formula & symmetry & case & theory & remark & result \\
\hline
Pd2Cd5Cu & Cmmm & - & r2SCAN+SOC & - & heat of formation -0.20 eV/atom \\
CuHg2GaTe3S & Cm, monoclinic & - & PET-OMAD-S+D3(BJ) (machine-learned potential) & - & lowest optical phonon frequency at Γ (imaginary shown as negative) 28.98 cm-1 \\
MoRuAu & Fmm2, orthorhombic & - & HISS & - & atomic volume 15.4 Å^3/atom \\
CaMg5La4 & P2/m & - & r2SCAN & - & atomic volume 30.7 Å^3/atom \\
Zn2Sn2Se3Te & Cm, monoclinic & - & r2SCAN & - & bulk modulus B 17 GPa \\
Sc4OSe3 & Cmmm & - & r2SCAN & - & heat of formation -2.00 eV/atom \\
KRbLaYTe3S & Pm & - & r2SCAN+rVV10 & - & atomic volume 35.5 Å^3/atom \\
ScTiRh & P4/nmm, tetragonal & - & PBEsol+SOC & - & D(E) averaged from about 0.2 eV below to about 0.2 eV above EF 0.920 states/eV per atom \\
Ca3Hf2ZrO9 & Cmmm, orthorhombic & - & r2SCAN & - & atomic volume 13.7 Å^3/atom \\
Ni3AgN & Pm-3m, cubic & ε_biax = -1.5% in the (001) plane & TM & - & D(E) averaged from about 0.2 eV below to about 0.2 eV above EF 0.920 states/eV per atom; degree of spin polarisation around EF -18.97 %; maximum site-projected spin moment 0.209 Bohr magnetons; E_strain 6.223 meV per atom; average in-plane stress (tensile positive) -6.211 GPa \\
TiPdAl & P6_3/mmc, hexagonal & - & EAM (force field) & without LO-TO splitting & maximum zone-center phonon frequency (no LO-TO splitting) 289 cm-1 \\
W2Ru3Ir3 & P-6m2, hexagonal & - & SOGGA & - & computed Eg 0.00 eV \\
BaCoSiO6 & P312, trigonal & - & HSE12s & not the ground state & atomic volume 12.7 Å^3/atom \\
SnMn2S6 & P-3m1, trigonal & cell parameters taken from TiMn2S6 & r2SCAN+rVV10 & - & nearest-neighbor distance averaged over all atoms 2.392 Å; average Sn-site bond length (6 nearest neighbors) 2.496 Å \\
Hg2Ga2S3Se & Cm, monoclinic & cell parameters taken from In2Ga2S3Se & r2SCAN+rVV10 & - & nearest-neighbor distance averaged over all atoms 2.334 Å; average Hg-site bond length (4 nearest neighbors) 2.604 Å \\
zinc-blende BeSe & F-43m & - & PBEsol & - & static dielectric constant κ 7.7 \\
RaInO6I & P312 & - & r2SCAN+D3(BJ)-ATM & - & heat of formation -1.57 eV/atom \\
KGeNO & Pmmn, orthorhombic & - & r2SCAN & - & atomic volume 12.4 Å^3/atom \\
Y3ZrO & Pm-3m, cubic & - & r2SCAN & - & D(E) averaged from about 0.2 eV below to about 0.2 eV above EF 1.220 states/eV per atom; GH 30.46 GPa; Hill-averaged Young's modulus 80.70 GPa; C11 92.86 GPa; C12 68.68 GPa; C44 55.50 GPa \\
V3Te2 & I4/mmm, tetragonal & - & r2SCAN+rVV10 & - & density ρ 7.051 g/cc; nearest-neighbor distance averaged over all atoms 2.666 Å; lattice parameter a 3.281 Å; cell length c 17.85 Å; average Te-site bond length (5 nearest neighbors) 2.770 Å \\
PbAl2Si2O8 & P-3 & - & r2SCAN0 & - & computed Eg 6.75 eV \\
CsScTe2 & R-3m, rhombohedral & - & PBEsol & - & C13 20.99 GPa; C33 65.50 GPa; C44 22.22 GPa; Poisson's ratio νH in the Hill approximation 0.255; polycrystalline longitudinal sound velocity 3.311 km/s; vt (polycrystal) 1.898 km/s \\
KGeP & P6_3mc, hexagonal & - & PBEsol & - & average electron effective mass 0.29 m₀ \\
CaCuZn2 & R3m, rhombohedral & - & HSE06 & - & atomic volume 20.6 Å^3/atom \\